Task: estimate the TM result for Ba1 O6 Pt1 Ru1 (P-31c).
Answer: density of states within about 0.4 eV of the Fermi energy 0.356 states/eV per atom, spin polarisation in the vicinity of the Fermi level 64.12 % and maximum local spin moment 1.341 μB

Q: What does PBEsol give for La5Sb3 (P63/mcm)?
A: The density of states within about 0.4 eV of the Fermi energy is 1.049 states/eV per atom.

Q: What does optB88-vdW give for In5 Mn1 Pt6 (Immm)?
A: The density of states within about 0.4 eV of the Fermi energy is 0.416 states/eV per atom, the spin polarisation in the vicinity of the Fermi level is -6.55 % and the maximum local spin moment is 3.879 μB.

Task: estimate the PBEsol result for P1 Sn1 Te2 Y4 (P2/m) (P2/m chemical order, 46% hetero-pairs).
Answer: density of states within about 0.4 eV of the Fermi energy 0.324 states/eV per atom

Q: What does MS1 give for C2 Cr1 Hf1 N2 Ti2 (Cm) (Cm chemical order, 29% hetero-pairs)?
A: The density of states within about 0.4 eV of the Fermi energy is 0.192 states/eV per atom, the spin polarisation in the vicinity of the Fermi level is -28.53 % and the maximum local spin moment is 2.491 μB.

Task: estimate the r2SCAN result for B1 Mn1 W1 (P4/mbm) (fixed MoWB cell).
Answer: density of states within about 0.4 eV of the Fermi energy 0.479 states/eV per atom, spin polarisation in the vicinity of the Fermi level 2.05 % and maximum local spin moment 3.551 μB

Task: estimate the HSE06 result for In2Se (indium(I) selenide) (Pnnm) (at p = 4 GPa).
Answer: density of states within about 0.4 eV of the Fermi energy 0.239 states/eV per atom

Task: estimate the r2SCAN result for Ge2 Pt2 Ru5 Si2 (P3m1).
Answer: density of states within about 0.4 eV of the Fermi energy 0.726 states/eV per atom

Task: estimate the HSE12s result for Hf3 Pd4 Si4 (Immm) (remark: doubtful: the average over energy may be far from the value at the Fermi level itself, and can even change the other way).
Answer: density of states within about 0.4 eV of the Fermi energy 0.240 states/eV per atom

Task: estimate the r2SCAN result for Ni3 Pt4 (R3) (spin polarization neglected).
Answer: density of states within about 0.4 eV of the Fermi energy 1.804 states/eV per atom and energy with respect to the ferromagnetically initialized state 166.8 meV per Ni atom

Task: estimate the HSE06 result for Co1 Ir2 Ni3 Pd2 Si4 (Fmm2) (atomic ordering with C2 symmetry).
Answer: density of states within about 0.4 eV of the Fermi energy 0.336 states/eV per atom

Q: What does HSEsol give for Cu1 Pt6 Sb1 (I4/mmm)?
A: The density of states within about 0.4 eV of the Fermi energy is 0.510 states/eV per atom.

Task: estimate the r2SCAN result for Mg6 Sr1 Zn4 (P-6m2).
Answer: density of states within about 0.4 eV of the Fermi energy 0.359 states/eV per atom, shear modulus (VRH average) 28.14 GPa, isotropic Young's modulus in the Voigt–Reuss–Hill (VRH) scheme 69.93 GPa, elastic constant C11 75.12 GPa, elastic constant C12 36.76 GPa and elastic constant C13 21.92 GPa

Task: estimate the r2SCAN result for Ag1 Co2 Nb1 (Fm-3m).
Answer: density of states within about 0.4 eV of the Fermi energy 0.623 states/eV per atom

Task: estimate the PBEsol+SOC result for Fe1 Ru3 (I4/mmm).
Answer: density of states within about 0.4 eV of the Fermi energy 1.186 states/eV per atom, maximum local spin moment 1.756 μB and maximum on-site orbital magnetic moment (absolute value) 0.057 μB

Task: estimate the r2SCAN result for Al2 Co1 Nb1 W2 (Pmma).
Answer: density of states within about 0.4 eV of the Fermi energy 0.732 states/eV per atom

Q: What does r2SCAN give for Y4Sb3Bi (P2/c)?
A: The density of states within about 0.4 eV of the Fermi energy is 0.111 states/eV per atom and the energy relative to the ordered I4/mmm structure is -1.003 meV/atom.

Q: What does HSE06 give for Al3 Pt1 Ti2 (P63/mmc)?
A: The density of states within about 0.4 eV of the Fermi energy is 0.329 states/eV per atom, the spin polarisation in the vicinity of the Fermi level is -9.90 % and the maximum local spin moment is 0.857 μB.

Task: estimate the HSE06 result for Mn5Pt4Au (P4/mmm) (spins ferromagnetic).
Answer: density of states within about 0.4 eV of the Fermi energy 0.257 states/eV per atom, spin polarisation in the vicinity of the Fermi level -13.38 % and maximum local spin moment 4.401 μB

Task: estimate the PBEsol result for Hf2 Pt1 Ru1 (Pmmm) (remark: doubtful: it relaxed to a cell whose proportions differ from the given one's by over 8%).
Answer: density of states within about 0.4 eV of the Fermi energy 0.750 states/eV per atom

Task: estimate the mBEEF result for Co8InSiAl6 (Fmmm) (spins ferromagnetic).
Answer: density of states within about 0.4 eV of the Fermi energy 0.409 states/eV per atom, spin polarisation in the vicinity of the Fermi level 44.56 % and maximum local spin moment 0.627 μB

Task: estimate the LDA result for B2 Co5 (C2/c).
Answer: density of states within about 0.4 eV of the Fermi energy 1.145 states/eV per atom, spin polarisation in the vicinity of the Fermi level -45.83 % and maximum local spin moment 1.071 μB

Task: estimate the BEEF-vdW result for Ni1 Pt7 (Fm-3m) (FM ordering).
Answer: density of states within about 0.4 eV of the Fermi energy 1.427 states/eV per atom, spin polarisation in the vicinity of the Fermi level -23.43 % and maximum local spin moment 0.900 μB

Q: What does r2SCAN give for Sb1 Te1 Y2 (Imma)?
A: The density of states within about 0.4 eV of the Fermi energy is 0.384 states/eV per atom and the energy relative to the ordered R-3m structure is 3.078 meV/atom.